DFT results

Crystal	Space group	Case	Functional	Remark	Result
PbTiO3	Pm-3m	on the lattice of PbHfO3	r2SCAN	-	computed VBM–CBM gap 2.00 eV
Ni2In3	P-3m1, trigonal	-	PBE	without LO-TO splitting	top zone-centre optical mode 196 cm-1
CaHg2As2	I4/mmm, tetragonal	-	PBEsol	-	mean density of states in a window of roughly ±0.2 eV centred on E_F 0.396 states/eV per atom
WCo	Pm-3m	-	EAM (force field)	-	highest zone-center phonon frequency of the computed cell 239.5 cm-1